Simulation summary

orthorhombic magnesium germanium phosphide (Pna2_1, #33), (010) face, film 12.2 angstroms in thickness
functional: DFT (PBE)
γ_surf: 0.58 J/m²

monoclinic ScInGa2Al2N6 (Cm, #8)
functional: r2SCAN meta-GGA
ΔEf: -1.05 eV per atom

tetragonal CoCuAl2 (P4/mmm, #123), (110) face, film 4.0 angstroms in thickness
functional: MACE-MPA-0 (machine-learned potential)
γ_surf: 1.55 J/m²

rhombohedral LaYGeI2 (R3m, #160), nanosheet, 1L
functional: r2SCAN+rVV10
remark: doubtful
ionisation energy: 4.78 eV

trigonal Sn2Si4C5Ge (P3m1, #156)
functional: DFT (PBEsol)
D(E) averaged from about 0.4 eV below to about 0.4 eV above EF: 0.143 states/eV per atom

ε-cobalt monosilicide, (001) face, film 11.0 angstroms in thickness
functional: DFT-LDA
electron work function: 4.76 eV
lab value: CoSi (P213): work function 4.87 eV (polycrystal)

MgSnCTe, (11-20) film, about 8 Å thick (on the ordered crystal's own axes)
functional: DFT (PBE)
a-axis lattice constant: 6.725 Å
cell length b: 7.514 Å
mean NN distance: 2.294 Å
vertical distance between the top and bottom atoms: 7.278 Å

trigonal Si3Ge2Sn (P3m1, #156), point defect H(i)^{×}, 24-atom host supercell, chemical potentials taken from the elemental phases
functional: optB86b-vdW
remark: doubtful: it includes the strain energy of another functional's geometry
energy of formation: 1.14 eV

Li2CuSn (F-43m)
functional: DFT-LDA
D(E) averaged from about 0.4 eV below to about 0.4 eV above EF: 0.242 states/eV per atom

monoclinic Ti2CoNiSi2 (P2_1/m, #11)
functional: r2SCAN meta-GGA
atomic volume: 12.9 Å^3/atom

SnCdSeTe (R3m), (11-20) surface, 4.3 Å film
functional: DFT (PBE)
γ_surf: 0.08 J/m²

ruthenium, (0001) surface slab, ~13 Å thick, outermost Ru replaced by Pt
functional: DFT-LDA
D(E) averaged from about 0.2 eV below to about 0.2 eV above EF: 0.948 states/eV per atom

monoclinic WMoSe3Te (P2/m, #10)
functional: DFT-LDA
hole effective mass (harmonic mean over directions): 1.123 mₑ

orthorhombic NbCoCu (Imma, #74)
functional: DFT-LDA
D(E) averaged from about 0.4 eV below to about 0.4 eV above EF: 1.276 states/eV per atom
largest local magnetic moment (spin contribution): 0.000 Bohr magnetons

Ga6Te2SeS3, sheet
functional: MACE-MPA-0 (machine-learned potential)
maximum phonon frequency at Γ (simulation cell): 284.6 cm-1

GaP (I-4m2), Al substituting for Ga, under +2.4% of biaxial strain in the (001) plane, 1 in 16
functional: DFT (PBEsol)
a-axis lattice constant: 3.936 Å
c-axis lattice parameter: 5.321 Å
average distance from the impurity site to the 4 nearest atoms: 2.381 Å
lattice volume change on a per-atom basis: 0.067 %

beta-tin Si (I41/amd), neutral Si vacancy, 32-atom cell, from the pure elements
functional: DFT (PBEsol)
energy of formation: 1.13 eV
lab value: Si (Fd-3m): vacancy formation energy 3.6 eV (error 0.2 eV)

orthorhombic Al3PN2 (Cmc2_1, #36)
functional: DFT (PBE)
electron band mass: 0.39 mₑ

monoclinic ordered InTe0.5Se0.5 (Cm, #8)
functional: PBE+D3(BJ)
average spacing between adjacent layers: 8.527 Å

orthorhombic MgHg3ZnTe5 (Imm2, #44), (100) face, film 9.1 angstroms in thickness
functional: DFT (PBEsol)
γ_surf: 0.22 J/m²

FeSbO4 (I41md)
functional: DFT (PBE)
ΔEf: -1.32 eV per atom

cubic Ba2ZrRuO6 (Fm-3m, #225)
functional: DFT (PBEsol)
theoretical density: 6.881 g/cm^3
mean NN distance: 2.181 Å
a-axis lattice constant: 8.160 Å
mean separation ⟨d⟩ between barium and its 12 closest neighbors: 2.885 Å

1T-hafnium disulfide (P-3m1, #164), nanosheet, N = 2 layers
functional: r2SCAN+D3(BJ)
cleavage energy Ecl: 0.34 J/m²

triclinic GeSi2 (P-1, #2)
functional: PET-OMat-S (machine-learned potential)
atomic volume: 21.4 Å^3/atom

GeBi2Te4 (R-3m), sheet, 2 layers
functional: DFT-LDA
electron affinity (EA): 4.44 eV

cubic Ru2CoSn (Fm-3m, #225), point defect Sn(Co)^{×}, 32-atom host supercell, chemical potentials taken from the elemental phases
functional: DFT (PBEsol)
energy of formation: -0.83 eV

Hf2RuNi (Fm-3m)
functional: rVV10
D(E) averaged from about 0.2 eV below to about 0.2 eV above EF: 0.781 states/eV per atom
mean carrier speed at the Fermi energy: 3.844 10⁵ m/s

L12 PdCu3
functional: DFT (PBE)
ΔEf: -0.10 eV per atom

monoclinic ordered Cd0.5Zn0.5Cl2 (P2/m, #10), nanosheet, 1L
functional: PET-OMat-S+D3(BJ) (machine-learned potential)
ΔEf: -1.28 eV per atom

monoclinic Sr4HfZrO8 (P2/m, #10)
functional: HSE06@PBE
calculated electronic band gap: 5.16 eV

orthorhombic AgCuAs2Te2 (Pmn2_1, #31)
functional: DFT (PBE)
a-axis lattice constant: 4.362 Å
cell length b: 12.79 Å
c-axis lattice parameter: 5.946 Å

Hf2ZrTi2N5 (I4/mmm), O substituting for N (next to 4 Hf, 1 Ti and 1 Zr), 20% O
functional: rSCAN
D(E) averaged from about 0.4 eV below to about 0.4 eV above EF: 0.337 states/eV per atom